DFT results

Within BEEF-vdW, monoclinic Ag4 C2 O3 S3 in Pm (remark: doubtful: it relaxed to a cell whose proportions differ from the given one's by over 8%) is found to have a ΔH_f of -0.41 eV per atom.
Within DFT-r2SCAN, cubic Ta2 Ti1 W1 in Fm-3m (at the lattice parameters of Ta2WRu) is found to have a DOS near E_F (about ±0.2 eV) of 1.328 states/eV per atom, a polarization-averaged intraband plasma energy of 8.034 eV and an orientation-averaged ρλ product of 4.283 10⁻¹⁶ Ω m².